| compound | functional | root-mean-square displacement of Zn along one axis at 298 K [Å] | root-mean-square displacement of Si along one axis at 298 K [Å] | root-mean-square displacement of O along one axis at 298 K [Å] |
|---|---|---|---|---|
| orthorhombic ZnSiO3 pyroxene | r2SCAN meta-GGA | 0.090 | 0.069 | 0.091 |